DFT results

* molecule of O₂ occupying an interstice of an amorphous InGaZnO₄ network quenched at 3 kelvin per picosecond, at a void-edge site hosting molecular O₂ (S = 1) at q = 0, neither O coordinated to a metal: r²SCAN (remark: a learned potential made the glass; not checked against measurements, and a related check on crystals missed; one site in one model) transition level below conduction band (0/-2) 0.13 eV, transition level below conduction band (0/-1) 0.34 eV, transition level below conduction band (-1/-2) -0.08 eV
* amorphous Al₂O₃ with 7.2 OH per 100 Å² of surface, Mo(CO)6 adsorbed on a full inhibitor layer of 1,2,4-triazole (bound by triazole + OH* → C2H2N3* + H2O; 2.7 per nm²), less one molecule per cell,, supercell area of 1.11 nm²: optB88-vdW//r2SCAN+rVV10 (remark: not checked against measurements; one patch of a glass that a learned potential made; the slab has a lower form) molecular adsorption energy (negative if bound) -0.76 eV